PBE0-D3(BJ)//ωB97X-D3(BJ) run on gaseous HN3, name: hydrazoic acid (remark: not checked against measurements; the ion is at best metastable) finished: anion vertical detachment energy = 1.36 eV
CCSD(T)//ωB97X-D3(BJ) run on gaseous TiCl3(NH2), name: amidotrichlorotitanium (remark: not checked against measurements; a large triples correction) finished: anion vertical detachment energy = 2.56 eV
r2SCAN-D4//ωB97X-D3(BJ) run on gaseous Re(O)H, name: hydridooxorhenium (remark: not checked against measurements) finished: anion vertical detachment energy = 1.51 eV
CCSD(T)//ωB97X-D3(BJ) run on gaseous IrO2I2, name: diiododioxoiridium (remark: not checked against measurements; spin-contaminated; probably a little low, as the bonds to iodine come out too short) finished: anion vertical detachment energy = 4.86 eV